Calculated properties

Calculations on bis(cyclopentadienyl)dimethylhafnium adsorbed on a full inhibitor layer of acetylacetone (enol) (bound by Hacac → C5H7O2* + ½ H2; 2.7 per nm²) on bare Cu(111) slab (1.48 nm² of surface per supercell) with transition-state theory on rev-vdW-DF2//r²SCAN+rVV10 (remark: not checked against measurements; with estimated vibrations) yield a log10 of the molecular desorption rate constant in s⁻¹ at 150 °C of 12.0.